DFT results

Compound  Symmetry  Theory  Magnetic moment per atom [μB per atom]
HgBeF₄  I4₁/amd  r2SCAN+rVV10  0.00